When scandium trialuminide (Pm3̄m) (L1_2 structure, uniaxial tension along [100], all other stress components relaxed) is calculated with r²SCAN (remark: past the first instability in r2SCAN), the distance between the Al-Al neighbours that the load stretches most (at 30% tensile strain) is 3.307 Å, the distance between the Al-Al neighbours that the load stretches most (at 32.5% tensile strain) is 3.346 Å and the distance between the Al-Al neighbours that the load stretches most (at 35% tensile strain) is 3.384 Å.

When the reaction OH(surface) + HCl(g) → Cl(surface) + H2O(g) on rearranged model of amorphous SiO₂ with OH termination in which chlorine replaces 2.8 OH groups per square nanometer (cell area 1.45 nm²) is calculated with rev-vdW-DF2//r2SCAN+rVV10 (remark: not checked against measurements; a rebuilt layer, which a real surface needn't reach; one patch of a glass that a learned potential made), the mean reaction energy (from zero up to this coverage) is 0.19 eV and the mean reaction energy (from 1.4 per nm² up to this coverage) is 0.20 eV.